At the r2SCAN level, an O atom (bonded to 1 In, 1 Ga and 2 Zn; 3.01 Å from the defect) at an O vacancy holding one H (charge -1; as H on metal; the missing O was bonded to 1 In, 1 Ga and 1 Zn; nearest metals Ga at 1.8 Å, Zn at 2.1 Å, In at 2.6 Å, Zn at 2.7 Å and Zn at 3.3 Å) in amorphous InGaZnO4 (remark: such values missed their lab check; a learned potential made the glass; it may ionize in a larger cell; metals trap two of the electrons, and in HSE06 such forms are almost never as stable as charge +1; includes a lasting rearrangement of the glass) shows a quadrupole coupling C_Q of ¹⁷O of -2.54 MHz and a field-gradient asymmetry η of 0.81.